First-principles data

Calculations on a neutral N vacancy in ZrMoN2 (space group Pnma) with DFT (r2SCAN) yield a M_tot(with vacancy) − M_tot(pristine) of 0.00 μB.

Calculations on a neutral vacant oxygen site (Va_O) in spinel zinc gallium oxide with DFT (r2SCAN) yield a M_tot(with vacancy) − M_tot(pristine) of 0.00 μB.

Calculations on a neutral O vacancy in Ag3HgRu4O12 (space group R3m) with DFT (r2SCAN) yield a M_tot(with vacancy) − M_tot(pristine) of -1.28 μB.

Calculations on a neutral vacant iron site (Va_Fe) in Fe3MnSi4 (space group Im-3m, #229) with DFT (r2SCAN) yield a M_tot(with vacancy) − M_tot(pristine) of 0.00 μB.

Calculations on a neutral vacant molybdenum site (Va_Mo) in MoWLa2O6 (space group P21/c, #14) with r2SCAN+U yield a M_tot(with vacancy) − M_tot(pristine) of 0.00 μB.

Calculations on a neutral Ni vacancy in ScNi3 (space group P-4m2) with DFT (r2SCAN) yield a M_tot(with vacancy) − M_tot(pristine) of -0.97 μB.

With DFT (r2SCAN), we obtain for a neutral Al vacancy in Pm8Al3N6 (space group P-3m1) (remark: 4f moments left out) a M_tot(with vacancy) − M_tot(pristine) of 0.00 μB.

With DFT (r2SCAN), we obtain for a neutral vacant selenium site (Va_Se) in SnSr4NaSe2S2 (space group P-42m, #111) a M_tot(with vacancy) − M_tot(pristine) of 0.00 μB.

Calculations on a neutral vacant oxygen site (Va_O) in ordered Hf0.5Ti0.5O2 (space group I41/amd, #141) with DFT (r2SCAN) yield a M_tot(with vacancy) − M_tot(pristine) of 0.00 μB.

Calculations on a neutral vacant antimony site (Va_Sb) in LiSbTe2 (space group R-3m, #166) with r2SCAN+rVV10 yield a M_tot(with vacancy) − M_tot(pristine) of 0.00 μB.

Calculations on a neutral vacant oxygen site (Va_O) in divanadium pentoxide (space group P4/n, #85) with DFT (r2SCAN) yield a M_tot(with vacancy) − M_tot(pristine) of 2 μB.

With r2SCAN+rVV10, we obtain for a neutral vacant antimony site (Va_Sb) in InSbSe (space group P3m1, #156) a M_tot(with vacancy) − M_tot(pristine) of 1.04 μB.

With DFT (r2SCAN), we obtain for a neutral vacant nitrogen site (Va_N) in ScMnN (space group P4/nmm, #129) a M_tot(with vacancy) − M_tot(pristine) of -0.21 μB.

With DFT (r2SCAN), we obtain for a neutral vacant oxygen site (Va_O) in IrBa2O4 (space group I4/mmm, #139) a M_tot(with vacancy) − M_tot(pristine) of 2.16 μB.

Calculations on a neutral vacant oxygen site (Va_O) in Sn3MnO8 (space group P2/c, #13) with r2SCAN+rVV10 yield a M_tot(with vacancy) − M_tot(pristine) of 0.00 μB.

With DFT (r2SCAN), we obtain for a neutral vacant nitrogen site (Va_N) in W10V2N13 (space group P4/mbm, #127) a M_tot(with vacancy) − M_tot(pristine) of 0.01 μB.

With DFT (r2SCAN), we obtain for a neutral vacant cobalt site (Va_Co) in NiCoSi (space group Pnma, #62) a M_tot(with vacancy) − M_tot(pristine) of -1.01 μB.

Calculations on a neutral vacant zinc site (Va_Zn) in ZnCdHg2S4 (space group P2, #3) with DFT (r2SCAN) yield a M_tot(with vacancy) − M_tot(pristine) of 0.00 μB.

With DFT-LDA, we obtain for a neutral vacant gallium site (Va_Ga) in GaLaN (space group P4/nmm, #129) a M_tot(with vacancy) − M_tot(pristine) of 0.00 μB.

With DFT (r2SCAN), we obtain for a neutral O vacancy in BaSrPb2O6 (space group Pmn21) a M_tot(with vacancy) − M_tot(pristine) of 0.00 μB.

With r2SCAN+rVV10, we obtain for a neutral vacant iodine site (Va_I) in Ag3K2Cs7As2I6 (space group R-3m, #166) a M_tot(with vacancy) − M_tot(pristine) of 1 μB.

Calculations on a neutral vacant zinc site (Va_Zn) in ZnPdHf6 (space group Pm-3, #200) with r2SCAN+rVV10 yield a M_tot(with vacancy) − M_tot(pristine) of 0.00 μB.

With r2SCAN+rVV10, we obtain for a neutral vacant sulfur site (Va_S) in Mg2Sr4Sb2S3 (space group P-3m1, #164) a M_tot(with vacancy) − M_tot(pristine) of 0.00 μB.

Calculations on a neutral vacant selenium site (Va_Se) in Cd2Ca3As2Se2 (space group Pnnm, #58) with DFT (r2SCAN) yield a M_tot(with vacancy) − M_tot(pristine) of 0.00 μB.

With DFT (r2SCAN), we obtain for a neutral O vacancy in RbRu2O6 (space group P63/mcm) a M_tot(with vacancy) − M_tot(pristine) of 0.07 μB.

Calculations on a neutral vacant nitrogen site (Va_N) in AlMn4Si3N8 (space group P1, #1) with DFT (r2SCAN) yield a M_tot(with vacancy) − M_tot(pristine) of 0.11 μB.

With DFT (r2SCAN), we obtain for a neutral vacant oxygen site (Va_O) in lead tetraborate (space group Pmn21, #31) a M_tot(with vacancy) − M_tot(pristine) of 0.00 μB.

Calculations on a neutral vacant oxygen site (Va_O) in orthorhombic calcium ferrate(IV) with r2SCAN+U yield a M_tot(with vacancy) − M_tot(pristine) of 2 μB.

Calculations on a neutral vacant zinc site (Va_Zn) in zinc germanium diphosphide (space group P-42c, #112) with DFT (r2SCAN) yield a M_tot(with vacancy) − M_tot(pristine) of 0.00 μB.

With DFT (r2SCAN), we obtain for a neutral vacant strontium site (Va_Sr) in BeIr2SrB (space group P4/mmm, #123) a M_tot(with vacancy) − M_tot(pristine) of 0.00 μB.

Calculations on a neutral vacant tin site (Va_Sn) in Sn4Rh (space group I41/acd, #142) with DFT (r2SCAN) yield a M_tot(with vacancy) − M_tot(pristine) of 0.00 μB.

With r2SCAN+U, we obtain for a neutral vacant oxygen site (Va_O) in W4Bi11LuTe4O42 (space group P1, #1) a M_tot(with vacancy) − M_tot(pristine) of 0.00 μB.